DFT results

At the DFT code (r2SCAN) level, MoSe2, doped with 10^17 cm⁻³ Nb, grown at 900 °C with anion share 0.7 shows a log10 p (cm^-3) of 16.92, a common logarithm of the solubility per cubic centimeter of 20.85 and a supersaturation of the dopant of -1.41 eV. According to HSE (33% exact exchange) defect energies in mass action, GaSb with 10^18.85 beryllium dopant atoms per cubic centimetre, synthesized at 550 °C with the anion share set to 0.5 has a log10 p (cm^-3) of 18.85 and a supersaturation of the dopant of -0.271 eV. At the VASP (PBEsol) level, beryllium-doped GaP (10^17.5 cm⁻³) codoped with sulfur (10^17.3 cm⁻³) and grown at T = 1000 °C with anion share 0 shows a log10 p (cm^-3) of 17.02, an acceptor binding energy of 0.0392 eV, a log₁₀ of the concentration of compensating charges in cm⁻³ of 17.3 and a supersaturation of the dopant of -0.563 eV. According to our DFT code (r2SCAN), GaSb with 10^20.62 zinc dopant atoms per cubic centimetre, synthesized at 700 °C with the anion share set to 0.75 has a log10 p (cm^-3) of 20.62. According to HSE (33% exact exchange) defect energies in mass action, SnSe with 10^19.75 lithium dopant atoms per cubic centimetre, synthesized at 500 °C with the anion share set to 1 has a log10 p (cm^-3) of 19.76, a common logarithm of the solubility per cubic centimeter of 19.19 and a supersaturation of the dopant of 0.159 eV. According to VASP (PBEsol with hybrid band edges), InP with 10^16.95 magnesium dopant atoms per cubic centimetre, synthesized at 850 °C with the anion share set to 0.7 has a log10 p (cm^-3) of 16.93, a log₁₀ of the concentration of compensating charges in cm⁻³ of 15.07 and a supersaturation of the dopant of -0.506 eV. At the VASP (PBEsol with hybrid band edges) level, ZnTe with 10^20.3 phosphorus dopant atoms per cubic centimetre, synthesized at 1000 °C with the anion share set to 0.4 shows a log10 p (cm^-3) of 20.18, a log₁₀ of the concentration of compensating charges in cm⁻³ of 19.6 and a supersaturation of the dopant of 0.537 eV. At the VASP (PBEsol with hybrid band edges) level, GaP incorporating 20% GaAs and 10^19.2 zinc atoms per cm³, grown at 725 °C with anion share 0 under a hydrogen pressure of 10^−1.5 bar and subsequently heat-treated at 375 °C shows a log10 p (cm^-3) of 18.62, a log₁₀ of the concentration of compensating charges in cm⁻³ of 18.65, a common logarithm of the solubility per cubic centimeter of 18.26 and a supersaturation of the dopant of 0.216 eV. According to VASP (PBEsol with hybrid band edges), tantalum-doped WSe2 (10^18 cm⁻³) codoped with fluorine (10^19.1 cm⁻³) and grown at T = 600 °C with anion share 0.7 has a log10 p (cm^-3) of 18.42 and a supersaturation of the dopant of 1.32 eV. According to VASP (PBEsol with hybrid band edges), CdTe with 10^16.5 lithium dopant atoms per cubic centimetre, synthesized at 450 °C with the anion share set to 1 has a log10 p (cm^-3) of 15.93, an acceptor binding energy of 0.0498 eV, a log₁₀ of the concentration of compensating charges in cm⁻³ of 16.06 and a supersaturation of the dopant of -0.471 eV. At the VASP (PBEsol) level, a crystal of SnO with sodium doping of 10^18.5 per cm³, thermally annealed at 250 °C following 300 °C growth at anion share 1 under hydrogen at 10^−2 bar (remark: hydrogen from H2 or its compound with the anion, whichever gives it the lower chemical potential) shows a log10 p (cm^-3) of 19.36 and a supersaturation of the dopant of 0.0749 eV. At the VASP (PBEsol with hybrid band edges) level, 600 °C-grown ZnSe + 50% ZnTe alloy (anion share 0.5, P dopant at 10^18 atoms/cm³) shows a log10 p (cm^-3) of 17.30, a log₁₀ of the concentration of compensating charges in cm⁻³ of 16.58, a common logarithm of the solubility per cubic centimeter of 16.76 and a supersaturation of the dopant of 0.410 eV. At the VASP (PBEsol with hybrid band edges) level, Al-doped 4H-SiC (N_Al = 10^20.4 cm⁻³, T_growth = 1800 °C, anion share = 1) shows a log10 p (cm^-3) of 17.83, a log₁₀ of the concentration of compensating charges in cm⁻³ of 18.71 and a supersaturation of the dopant of 0.388 eV. According to VASP (PBEsol), ZnTe incorporating 10% CdTe and 10^20 phosphorus atoms per cm³, grown at 950 °C with anion share 0.4 under a hydrogen pressure of 10^−1 bar and subsequently heat-treated at 400 °C has a log10 p (cm^-3) of 20.00, an acceptor binding energy of 0.0452 eV, a log₁₀ of the concentration of compensating charges in cm⁻³ of 15.13 and a supersaturation of the dopant of -0.0541 eV. According to our DFT code (r2SCAN), AlSb with 10^17.9 silicon dopant atoms per cubic centimetre, synthesized at 900 °C with the anion share set to 0.5 has a log10 p (cm^-3) of 17.82, an acceptor binding energy of 0.0297 eV and a supersaturation of the dopant of -0.537 eV. At the DFT code (r2SCAN) level, CuGaO2, doped with 10^18 cm⁻³ Na, grown at 900 °C with anion share 1 and copper share 0 and 10^−2 bar of hydrogen, annealed at 400 °C (remark: hydrogen from H2 or its compound with the anion, whichever gives it the lower chemical potential) shows a log10 p (cm^-3) of 19.69, a common logarithm of the solubility per cubic centimeter of 20.13 and a supersaturation of the dopant of -0.503 eV.